Computed values

[PBEsol+SOC] Ta3C2 (R-3m): plasma energy (a) = 4.3 eV, plasma energy (c) = 6.2 eV
[hybrid DFT (HSE06)] Ba3Sr2Si2N6 (C2/c): electronic permittivity = 5.03, refractive index = 2.24, birefringence = 0.031, reflectance below the gap = 0.147, electronic polarisability = 32.4 Å³ per formula unit
[r²SCAN+rVV10] Ca5MnSe6 (C2/m), 600 K: frequency below which heat is carried in 100 nm grains (50%) = 60 cm-1, frequency below which heat is carried in 100 nm grains (90%) = 159 cm-1
[DFT (r2SCAN)] LaRuSi2 (P2_1/m): phonon-limited resistivity at 300 K = 43.0 μΩ cm
[r²SCAN+SOC] Al2Se2S (Imm2), electrons as charge carriers: highest power factor over relaxation time (with a coefficient of at least 100 microvolt per K, 300 K) = 6.8 ×10¹⁰ W/(m K² s), highest power factor over relaxation time (with a coefficient of at least 100 microvolt per K, 600 K) = 23 ×10¹⁰ W/(m K² s)
[r²SCAN+rVV10] rubidium trisulfide (Cmc2_1), 300 K: frequency below which heat is carried in 100 nm grains (50%) = 35 cm-1, frequency below which heat is carried in 100 nm grains (90%) = 75 cm-1
[r²SCAN+rVV10] vacancy-ordered double perovskite rubidium hexachlorotellurate (Fm-3m): mean on site force constant (Rb) = 17 N/m, mean on site force constant (Te) = 227 N/m, mean on site force constant (Cl) = 54 N/m
[HSE06+SOC] cadmium cyanamide (R-3m), electrons as charge carriers: Seebeck coefficient at 900 K (doping 1e+18 per cm³) = -706 μV/K, Seebeck coefficient at 900 K (doping 1e+19 per cm³) = -508 μV/K, Seebeck coefficient at 900 K (doping 1e+20 per cm³) = -312 μV/K, Seebeck coefficient at 900 K (doping 1e+21 per cm³) = -137 μV/K
[r²SCAN+SOC] BaPd2As2 (P4/mmm) (remark: The undoped crystal's own electrons and holes change the coefficient by 10 μV/K or more up to 10²¹ per cm³ at 300 K, up to 10²¹ at 600 K and up to 10²¹ at 900 K, and the second set's often at heavier doping and lower temperature too. Those values, of which some even have their sign reversed, hang on the overlap, and on giving electrons and holes the same relaxation time. r2SCAN can close a real gap): undoped conductivity over relaxation time (a, 300 K) = 440 ×10¹⁸ per Ω m s, undoped conductivity over relaxation time (a, 600 K) = 440 ×10¹⁸ per Ω m s, undoped conductivity over relaxation time (a, 900 K) = 430 ×10¹⁸ per Ω m s, undoped conductivity over relaxation time (c, 300 K) = 200 ×10¹⁸ per Ω m s, undoped conductivity over relaxation time (c, 600 K) = 210 ×10¹⁸ per Ω m s, undoped conductivity over relaxation time (c, 900 K) = 220 ×10¹⁸ per Ω m s
[DFT (r2SCAN)] Ca2MgTeO6 (C2/m): strongest infrared line = 682 cm-1, strongest infrared line's intensity = 747 km/mol, total infrared intensity = 6577 km/mol, highest polar longitudinal frequency = 794 cm-1
[DFT (r2SCAN)] CrRh3 (Pm-3m), Cr 2p core-level photoemission, reference: chromium, in space group 229: binding energy from the Fermi level = 574.95 eV, binding energy shift = 0.69 eV, initial state part of the shift = -0.72 eV, screening part of the shift = 1.41 eV
[r²SCAN+U] SrCo3(P2O7)2 (P2_1/c), 600 K: cubic forces at classical thermal displacements percent of harmonic = 19, four phonon percent of heat carrying phonons scattering = 12, tunnelling percent of conductivity = 36
[DFT (r2SCAN)] BaCaSn (Pnma), 600 K: lattice thermal conductivity = 0.79 W/(m K), isotopically pure lattice thermal conductivity = 0.79 W/(m K), lattice thermal conductivity in 100 nm grains = 0.65 W/(m K), lattice thermal diffusivity = 0.73 mm²/s, isochoric heat capacity = 1.08 MJ/(m³ K), heat capacity weighted anharmonic linewidth percent of frequency = 3.3
[DFT (r2SCAN)] BiCuZrS4 (Imma): mean phonon frequency (Bi) = 81 cm-1, mean phonon frequency (Cu) = 100 cm-1, mean phonon frequency (Zr) = 146 cm-1, mean phonon frequency (S) = 232 cm-1
[r²SCAN+U] marinite Li2Co(SO4)2, 600 K: frequency below which heat is carried in 100 nm grains (50%) = 67 cm-1, frequency below which heat is carried in 100 nm grains (90%) = 193 cm-1
[r²SCAN+SOC] LaY2ScSe6 (R3), electrons as charge carriers: Seebeck coefficient at 300 K (doping 1e+18 per cm³) = -681 μV/K, Seebeck coefficient at 300 K (doping 1e+19 per cm³) = -483 μV/K, Seebeck coefficient at 300 K (doping 1e+20 per cm³) = -288 μV/K, Seebeck coefficient at 300 K (doping 1e+21 per cm³) = -113 μV/K